{"formula": "uncovered Mo(110) vs. NH2/NH-terminated amorphous Si3N4 (4.3 and 4.3 per nm² respectively)", "case": "initial uptake of MoCl5 after the inhibitor ethanol (100 Pa; a full layer wherever it stays), precursor gas at 10 Pa", "xc": "transition-state theory on r²SCAN+rVV10 (no better than guessing on published processes)", "remark": "this method missed its lab check on sticking probabilities; first steps on ideal surfaces, not a film's selectivity; one patch of a glass that a learned potential made; the slab has a lower form; this approach missed its lab check on selectivity; uptake on Mo(110) is rough; uptake on Si3N4 is rough", "log10 of the ratio of the uptake rate on Mo(110) to that on Si3N4 at 250 °C": 0.0, "log10 of the ratio of the uptake rate on Mo(110) to that on Si3N4 at 400 °C": 0.1, "log10 of the ratio of the uptake rate on Mo(110) to that on Si3N4 at 550 °C": 0.5}